With GGA-PBEsol, we obtain for CaPtIn₂ [Cmcm, No. 63] (r2SCAN-optimized geometry with lattice parameters a < c < b) an areal ballistic conductance for transport normal to the (001) plane of 0.555 ×10¹⁵ S/m², an areal ballistic conductance for transport normal to the (100) plane of 0.502 ×10¹⁵ S/m², an areal ballistic conductance for transport normal to the (010) plane of 0.373 ×10¹⁵ S/m², an areal ballistic conductance for transport normal to the (110) plane of 0.489 ×10¹⁵ S/m², an areal ballistic conductance for transport normal to the (101) plane of 0.507 ×10¹⁵ S/m² and an areal ballistic conductance for transport normal to the (011) plane of 0.525 ×10¹⁵ S/m².